Calculations on S replacing Cl in Sr2CuO2Cl (R-3m) (1 in every 4 substituted) with r2SCAN+D4 yield a net spin magnetization integrated over the cell of 1 μB and a maximum local spin moment of 0.189 μB.
Calculations on P replacing O (site 3 of 4) in TiVO4 (P-1) (1 in every 24 substituted) with DFT-r2SCAN yield a net spin magnetization integrated over the cell of 5 μB and a maximum local spin moment of 0.788 μB.